Sc2InAl in P4/mmm
functional: r2SCAN
R at λ = 450 nm: 49 %
R at λ = 550 nm: 47 %
R at λ = 633 nm: 50 %
R at λ = 650 nm: 50 %

TiRuO4 in Cmmm, #65
functional: r2SCAN
R at λ = 450 nm: 29 %
R at λ = 550 nm: 21 %
R at λ = 633 nm: 32 %
R at λ = 650 nm: 36 %

La4SnSbTe2 in P2/m, #10
functional: r2SCAN+rVV10
R at λ = 450 nm: 33 %
R at λ = 550 nm: 36 %
R at λ = 633 nm: 33 %
R at λ = 650 nm: 32 %

La2Rh4SnGe3 in P-4m2
functional: r2SCAN
R at λ = 450 nm: 43 %
R at λ = 550 nm: 48 %
R at λ = 633 nm: 51 %
R at λ = 650 nm: 51 %

HfIr2Zn in Fm-3m, #225
functional: r2SCAN
R at λ = 450 nm: 36 %
R at λ = 550 nm: 57 %
R at λ = 633 nm: 64 %
R at λ = 650 nm: 64 %

CaAgSb in P-62m, #189
functional: r2SCAN
R at λ = 450 nm: 51 %
R at λ = 550 nm: 50 %
R at λ = 633 nm: 44 %
R at λ = 650 nm: 43 %

CaLa4Te5 in I4/m, #87
functional: r2SCAN+rVV10
R at λ = 450 nm: 15 %
R at λ = 550 nm: 13 %
R at λ = 633 nm: 22 %
R at λ = 650 nm: 23 %

Ti4Ge2CN in P-3m1, #164
functional: r2SCAN
R at λ = 450 nm: 47 %
R at λ = 550 nm: 51 %
R at λ = 633 nm: 50 %
R at λ = 650 nm: 50 %